First-principles data

Compound  Symmetry  Functional  Remark  net magnetic moment μ [μ_B/atom]
PmPd6Bi  P4/mmm  r²SCAN  4f moments left out  0.00
ordered Sr0.5Ca0.5F2  R-3m  vdW-DF3-opt2  -  0.00
Fe3Cl7  P1  r2SCAN+U+rVV10  -  0.00
Hg2AlF4  I4/mmm  GGA-PBE  -  0.00
LaFe3P  P4/nmm  GGA-PBE  -  0.00
Hf(TeO3)F2  P-1  r2SCAN+rVV10  -  0.00
ZrTe4Cl4  Cm  r2SCAN+D4  -  0.00
Rb2PtS7  P2_1/m  r2SCAN+rVV10  -  0.00
ScTaCo2Sb2  R3m  GGA-PBE  -  0.00
Ag2SrSiS4  I222  r2SCAN+rVV10  -  0.00
BaTcI6  R-3m  r2SCAN+rVV10  -  0.00
Sr2CrSbO6  C2/m  r2SCAN+rVV10  -  0.00
LuAg4  I4/m  GGA-PBE  -  0.00
Sr3IrN3  P63/m  GGA-PBE  -  0.00
Rb3CrS4  Fmm2  r²SCAN  -  0.12
LuHf2TaO8  C2  r²SCAN  -  0.00